Simulation summary

1. (20-1) Ge2PdTb2 surface [C2/m]: r2SCAN meta-GGA work function Φ 3.14 eV